hybrid DFT (HSE06) gives PuOBr2 (Immm) a computed least direct gap of 2.77 eV.

hybrid DFT (HSE06) predicts that CsO19P5Ti3 (Cm) has a computed least direct gap of 4.66 eV and a computed band gap with spin-orbit coupling of 4.63 eV.

hybrid DFT (HSE06) gives Ge2LaO8Pa (I-4m2) a computed least direct gap of 4.66 eV, a computed band gap with spin-orbit coupling of 4.38 eV and a computed least direct gap with spin-orbit coupling of 4.43 eV.

hybrid DFT (HSE06) predicts that zirconium(IV) nitride (R-3m) has a computed least direct gap of 2.09 eV and a computed band gap with spin-orbit coupling of 1.92 eV. In the lab, Zr3N4 (cubic (c-Zr3N4), I-43d) shows a band gap of 1.6 eV. In the lab, Zr3N4 (cubic Th3P4 type, I-43d) shows a band gap of 1.6 eV (direct; spectroscopy combined with theory, soft X-ray spectroscopy).

hybrid DFT (HSE06) predicts that AgS2V (P-6m2) has a computed least direct gap of 0.58 eV.

hybrid DFT (HSE06) predicts that AcAlMoO6 (P312) has a computed least direct gap of 3.52 eV, a computed band gap with spin-orbit coupling of 3.45 eV and a computed least direct gap with spin-orbit coupling of 3.45 eV.

hybrid DFT (HSE06) predicts that C15H14BrN (Cc) has a computed least direct gap of 3.44 eV and a computed band gap with spin-orbit coupling of 3.40 eV.

GW (G0W0 from r2SCAN) predicts that Sr3CaO4 (Pm-3m) has a computed least direct gap of 5.80 eV, a quasiparticle weight at valence top of 0.77, a quasiparticle weight at conduction bottom of 0.85, a computed band gap with spin-orbit coupling of 5.78 eV and a computed least direct gap with spin-orbit coupling of 5.78 eV.